compound, space group, theory, result
Fe2Ni6Ir, C2/m, r2SCAN, shortest Fe–Ni distance 2.46 Å; closest Ni–Ni contact distance 2.46 Å; shortest Fe–Ir distance 2.53 Å
C12H12ClN3O5, P-1, r2SCAN+rVV10, shortest H–N distance 1.03 Å; shortest C–H distance 1.08 Å; shortest C–O distance 1.21 Å; shortest O–N distance 1.23 Å; closest N–N contact distance 1.30 Å; shortest C–N distance 1.31 Å
K2VTe3O12, R-3m, r2SCAN, shortest Te–O distance 1.88 Å; shortest V–O distance 1.91 Å; shortest K–O distance 2.99 Å
GdYAs2, R-3m, r2SCAN+rVV10, shortest Y–As distance 2.91 Å; shortest Gd–As distance 2.92 Å
Ca3Cu2Si4O14, C2/c, r2SCAN, shortest Si–O distance 1.59 Å; shortest Cu–O distance 1.80 Å; shortest Ca–O distance 2.32 Å
LiBi3O4Br2, Amm2, r2SCAN, shortest Li–O distance 2.07 Å; shortest Bi–O distance 2.24 Å; shortest Bi–Br distance 3.35 Å
LiTlTcCl6, P-31c, r2SCAN+rVV10, shortest Tc–Cl distance 2.36 Å; shortest Li–Cl distance 2.52 Å; shortest Tl–Cl distance 3.12 Å
Y4ScMg3, P4/mmm, r2SCAN, shortest Y–Mg distance 3.29 Å; shortest Y–Sc distance 3.37 Å
C14H17N3O5, P-1, r2SCAN+rVV10, shortest H–O distance 0.99 Å; shortest H–N distance 1.01 Å; shortest C–H distance 1.08 Å; shortest C–O distance 1.22 Å; shortest C–N distance 1.33 Å; closest C–C contact distance 1.36 Å
CaMnP2O7, P21/c, r2SCAN+U, shortest P–O distance 1.51 Å; shortest Mn–O distance 2.08 Å; shortest Ca–O distance 2.37 Å
AgBiO2, C2/m, r2SCAN, shortest Ag–O distance 2.05 Å; shortest Bi–O distance 2.13 Å
CsPaV2O7, P4/mmm, r2SCAN, shortest V–O distance 1.64 Å; shortest Pa–O distance 2.44 Å; shortest Cs–O distance 3.13 Å
Y3Rh4Zn, R-3m, r2SCAN, shortest Y–Rh distance 2.70 Å; shortest Rh–Zn distance 2.79 Å
Ca4YSe5, I4/mmm, r2SCAN+rVV10, shortest Y–Se distance 2.89 Å; shortest Ca–Se distance 2.93 Å
Mn2Pd9Al, P4/mmm, r2SCAN, shortest Pd–Al distance 2.72 Å; closest Pd–Pd contact distance 2.72 Å; shortest Mn–Pd distance 2.76 Å
Hf6ZnBi2, P-62m, r2SCAN, shortest Hf–Zn distance 2.65 Å; shortest Hf–Bi distance 2.99 Å
PbMnF6, Fm-3m, r2SCAN+U, shortest Mn–F distance 1.81 Å; shortest Pb–F distance 2.42 Å
TiVGa, P4/nmm, r2SCAN, closest V–V contact distance 2.53 Å; shortest V–Ga distance 2.65 Å; shortest Ti–Ga distance 2.76 Å
Y3PdSn3Ge2, P-62m, r2SCAN, shortest Pd–Sn distance 2.81 Å; shortest Sn–Ge distance 2.89 Å; shortest Y–Pd distance 3.03 Å
Ca2CuTaO6, P21/m, r2SCAN, shortest Cu–O distance 1.85 Å; shortest Ta–O distance 1.95 Å; shortest Ca–O distance 2.31 Å
C12H12ClCuN4O4S4, P-1, r2SCAN+rVV10, shortest C–H distance 1.09 Å; shortest C–N distance 1.16 Å; closest C–C contact distance 1.40 Å; shortest O–Cl distance 1.45 Å; shortest C–S distance 1.71 Å; shortest Cu–N distance 1.93 Å
Rb2RhBr2F4, I4/mmm, r2SCAN, shortest Rh–F distance 1.91 Å; shortest Rh–Br distance 2.48 Å; shortest Rb–F distance 3.27 Å
Nb4V3Rh, P4/mmm, r2SCAN, shortest Nb–V distance 2.72 Å; shortest Nb–Rh distance 2.75 Å
C10H8CoN2O6V2, P-1, r2SCAN+rVV10, shortest H–C distance 1.08 Å; shortest N–C distance 1.34 Å; closest C–C contact distance 1.38 Å; shortest V–O distance 1.61 Å; shortest Co–O distance 1.92 Å